DFT-r2SCAN gives the magnesium-lithium pair (Mg_Hf–Li_i) in monoclinic HfO2 [P2_1/c, monoclinic] (q = -1) a Bader charge on a single Hf atom at 3.8 Å from the defect centre of 2.62 e and a Bader charge on a single Hf atom at 4.1 Å from the defect centre of 2.64 e.